oxygen vacancy near the a-HfO2/a-InGaZn4O7 interface, 0.2 Å from interface 1 on the amorphous HfO2 side by HISS (remark: one site in one model; one charge is only metastable; includes a wider rearrangement of the stack; the same calculation in HSE06 missed its lab check) → E(+1/0) − EV, with EV of amorphous InGaZn4O7 4.39 eV
N-on-O substitutional defect near the amorphous Al2O3/amorphous InGaZn4O7 heterointerface, 6.4 Å from interface 1 on the amorphous InGaZn4O7 side by HISS (remark: one site in one model; a metastable level in HSE06; the same calculation in HSE06 missed its lab check) → E(0/-1) − EV, with EV of amorphous InGaZn4O7 1.41 eV